{"formula": "Mg6MnO8", "sg": "Fm-3m", "case": "Na substituting for Mg, 16.7% Na", "xc": "r²SCAN+SOC", "net spin moment of the cell [μB]": 2, "largest spin moment on one atom [μB]": 2.288, "largest orbital moment on one atom, in size [μB]": 0.007}
{"formula": "tetragonal ordered AlP0.25As0.75", "sg": "No. 115", "case": "substitutional silicon on the phosphorus site, sublattice concentration 1/4", "xc": "DFT-PBEsol", "remark": "doubtful", "net spin moment of the cell [μB]": 0.174, "largest spin moment on one atom [μB]": 0.038}
{"formula": "MnPdTe2", "sg": "R3m", "case": "Bi substituting for Te (next to 3 Mn and 1 Pd), 1 in 14", "xc": "HSEsol", "net spin moment of the cell [μB]": 25.18, "largest spin moment on one atom [μB]": 4.335}
{"formula": "monoclinic ordered SrHf0.5Ti0.5O3", "sg": "No. 12", "case": "substitutional indium on the titanium site, sublattice concentration 1/4", "xc": "DFT-PBEsol", "net spin moment of the cell [μB]": 0.987, "largest spin moment on one atom [μB]": 0.100}
{"formula": "tetragonal Ta2VO6", "sg": "No. 136", "case": "substitutional silicon on the oxygen site (site 1 of 2), sublattice concentration 1/24", "xc": "OFR2", "remark": "not the ground state", "net spin moment of the cell [μB]": 10, "largest spin moment on one atom [μB]": 2.381}
{"formula": "monoclinic ordered SiS0.5Se1.5", "sg": "No. 8", "case": "substitutional antimony on the silicon site, dopant: Sb, 8.33%", "xc": "r²SCAN+D3(BJ)-ATM", "net spin moment of the cell [μB]": 1, "largest spin moment on one atom [μB]": 0.205}
{"formula": "rhombohedral NaAlPb2O6", "sg": "No. 146", "case": "substitutional palladium on the sodium site, sublattice concentration 1/4", "xc": "SCAN", "remark": "doubtful: the moment doesn't fit the electron count, so bands are partly filled on this k-mesh", "net spin moment of the cell [μB]": 1.633, "largest spin moment on one atom [μB]": 1.379}
{"formula": "LiVN2", "sg": "I-42d", "case": "Hg substituting for Li, 1 in 8", "xc": "WC", "remark": "doubtful", "net spin moment of the cell [μB]": 0.267, "largest spin moment on one atom [μB]": 0.049}
{"formula": "hexagonal ErCuSi", "sg": "No. 194", "case": "neutral antisite silicon on the copper sublattice, 24-atom simulation cell", "xc": "DFT-PBEsol", "remark": "doubtful", "net spin moment of the cell [μB]": 20.82}
{"formula": "wurtzite MgSe", "sg": "No. 186", "case": "substitutional platinum on the magnesium site, sublattice concentration 1/24", "xc": "SCAN", "net spin moment of the cell [μB]": 2, "largest spin moment on one atom [μB]": 0.969}
{"formula": "In4Ga4SSe7", "sg": "Cm", "case": "neutral S-on-In antisite (site 3 of 4), 48-atom cell", "xc": "r²SCAN+D3(BJ)", "net spin moment of the cell [μB]": 0.998, "largest spin moment on one atom [μB]": 0.451}
{"formula": "YTiSi2O7", "sg": "C2", "case": "H substituting for O (site 2 of 4), 14.3% H", "xc": "DFT-r2SCAN", "net spin moment of the cell [μB]": 2, "largest spin moment on one atom [μB]": 1.334}
{"formula": "triclinic InHS", "sg": "No. 2", "case": "substitutional arsenic on the sulfur site, sublattice concentration 1/8", "xc": "r²SCAN+D4", "net spin moment of the cell [μB]": 1, "largest spin moment on one atom [μB]": 0.312}
{"formula": "La2SnO5", "sg": "Pbam", "case": "Ga substituting for Sn, 1 in 4", "xc": "TASK", "net spin moment of the cell [μB]": 1, "largest spin moment on one atom [μB]": 0.215}
{"formula": "CoOsF6", "sg": "R-3", "case": "Zn substituting for Co, 1 in 4", "xc": "r²SCAN+rVV10", "net spin moment of the cell [μB]": 17, "largest spin moment on one atom [μB]": 2.703}
{"formula": "α-GeTe", "case": "substitutional chromium on the germanium site, dopant: Cr, 3.7%", "xc": "DFT-r2SCAN", "net spin moment of the cell [μB]": 4, "largest spin moment on one atom [μB]": 3.963}
{"formula": "γ-Si3N4", "sg": "Fd-3m", "case": "Nb substituting for Si (6-fold site), 4.17% Nb", "xc": "MVS", "net spin moment of the cell [μB]": 1.005, "largest spin moment on one atom [μB]": 0.713}
{"formula": "monoclinic PbN3Cl", "sg": "No. 11", "case": "substitutional sulfur on the chlorine site, sublattice concentration 1/6", "xc": "TASK", "remark": "doubtful: the moment doesn't fit the electron count, so bands are partly filled on this k-mesh", "net spin moment of the cell [μB]": 0.787, "largest spin moment on one atom [μB]": 0.205}
{"formula": "beta-PbO2", "sg": "No. 136", "case": "substitutional rhodium on the lead site, sublattice concentration 1/8", "xc": "AM05", "remark": "doubtful: the moment doesn't fit the electron count, so bands are partly filled on this k-mesh", "net spin moment of the cell [μB]": 1.222, "largest spin moment on one atom [μB]": 0.654}
{"formula": "cubic LiSr4Fe3O12", "sg": "No. 229", "case": "neutral oxygen self-interstitial, 40-atom simulation cell", "xc": "DFT-PBEsol", "remark": "doubtful", "net spin moment of the cell [μB]": 19.8}
{"formula": "tetragonal LaVO4", "sg": "I41/amd", "case": "Sr substituting for V, 1 in 6", "xc": "r²SCAN+D3(BJ)", "net spin moment of the cell [μB]": 3, "largest spin moment on one atom [μB]": 0.912}
{"formula": "orthorhombic Pb7S5SeTe", "sg": "No. 44", "case": "neutral antisite tellurium on the lead sublattice (site 7 of 7), 28-atom simulation cell", "xc": "DFT (LDA)", "net spin moment of the cell [μB]": 0.000, "largest spin moment on one atom [μB]": 0.000}
{"formula": "2H-WSe2", "sg": "No. 194", "case": "substitutional magnesium on the tungsten site, sublattice concentration 1/8", "xc": "DFT (LDA)", "remark": "doubtful: the moment doesn't fit the electron count, so bands are partly filled on this k-mesh", "net spin moment of the cell [μB]": 0.664, "largest spin moment on one atom [μB]": 0.063}
{"formula": "cubic Ni4AuIn", "sg": "No. 216", "case": "neutral nickel vacancy, 24-atom simulation cell", "xc": "PBEsol+SOC", "remark": "doubtful", "net spin moment of the cell [μB]": 2.491}